First-principles data

TPSS gives AgAu3O2 in R-3m, #166 ((0001)-plane biaxial strain: +1.5%) a hole mass (harmonic mean over directions) of 0.359 m_e, an energy relative to the unstrained cell of 1.174 meV/atom and a mean in-plane stress, positive in tension of 0.711 GPa.
DFT-PBE predicts that MgO ((001)-plane biaxial strain: +2%) has a static permittivity of 12.8. Measurements on unstrained MgO (periclase, Fm-3m) find a static permittivity of 9.65 (at 1 MHz).
DFT-PBE gives ferroelectric LiNbO3 in R3c, #161 (uniaxial [11-20] strain of -1%) an energy relative to the unstrained cell of 0.520 meV/atom and a uniaxial stress, positive in tension of -1.531 GPa.
DFT-r2SCAN predicts that WMoN2 in Imm2, #44 (uniaxial [100] strain of +1%) has an energy relative to the unstrained cell of 1.617 meV/atom and a uniaxial stress, positive in tension of 5.005 GPa.